DFT-r2SCAN gives Y6In2C (space group Fm-3m) a mean Bader basin volume (Y) of 19.8 Å³, a mean Bader basin volume (In) of 46.4 Å³ and a mean Bader basin volume (C) of 18.8 Å³.